First-principles data

Task: estimate the r2SCAN meta-GGA result for Li₅Ni₃N₃ in P-62m, #189.
Answer: D_calc 3.34 g/cm³, energy above the lowest-energy combination of other phases -35 meV atom⁻¹, atomisation energy per atom 3.69 eV/atom and Fermi-level density of states 0.30 per eV per atom

Q: What does r²SCAN, from the optical spectrum give for TmMg₃Au₂ in Pmc2₁, #26?
A: The intraband plasma frequency is 4.36 eV.

Q: What does r2SCAN meta-GGA give for rutile-type ZrO₂?
A: The phonon thermal conductivity κph in the direction where it is highest, from the Boltzmann equation with r2SCAN at 300 K is 23.40 W/(m K).

Task: estimate the r2SCAN meta-GGA result for Zr₅Ge₃ in P6₃/mcm, #193.
Answer: minimum over directions of the phonon-limited resistivity ρ at 300 K (r2SCAN, with SOC correction if any) 26.53 uOhm cm

Q: What does HSE06 hybrid DFT give for Na₂CuFeO₄ in P2/m, #10?
A: The D_calc is 4.38 g/cm³ and the energy above the lowest-energy combination of other phases is 106 meV atom⁻¹.

Task: estimate the r2SCAN meta-GGA result for the BiInTa₂O₈ (001) surface in P-1, #2.
Answer: surface energy σ 0.8 J/m2

Task: estimate the G0W0 with spin-orbit coupling result for Mg2ZnTe3 in Cc.
Answer: calculated bandgap energy 3.3 eV

Task: estimate the Meep, on r²SCAN with the gap of HSE06 result for BaAlSi₅O₂N₇ in P1, #1.
Answer: wire-grid PER at 193 nm 10.8 dB and transmission of the wire grid at 193 nm 49 %

Q: What does r2SCAN meta-GGA give for Sn(CO₃)₂ in Pa-3, #205?
A: The G is 24.2 GPa and the elastic modulus is 65.4 GPa.

Task: estimate the r2SCAN meta-GGA result for the Zn₂Sn₂Sb₃P (001) surface in C2, #5 (remark: may be polar).
Answer: surface energy σ 0.6 J/m2

Task: estimate the Boltzmann equation in the hybrid HSE06 result for Al₂TeSe₄ in I4/m, #87.
Answer: relative coherence contribution to the lattice thermal conductivity at 300 K (BTE, HSE06) 2.96 %, max-to-min anisotropy ratio of the phonon thermal conductivity at 300 K from HSE06 BTE calculations 1.72, κL along the lowest-κ direction at 300 K (HSE06, BTE) 3.00 W/(m K), mean relative phonon linewidth at 300 K (BTE, HSE06) 1.89 %, average κL at 300 K (HSE06, BTE) 3.71 W/(m K) and HSE06 mean lattice thermal conductivity κ_lat at 300 K including boundary scattering in 20 nm grains 1.51 W/(m K)

Task: estimate the r²SCAN+rVV10 result for In₅SnSb₃Te in P1, #1.
Answer: κ-weighted median phonon MFP (r2SCAN, BTE, 300 K) 158.5 nm and four-phonon scattering rate of heat-carrying phonons normalized to their total rate at 300 K (Boltzmann equation, r2SCAN functional) 18.0 %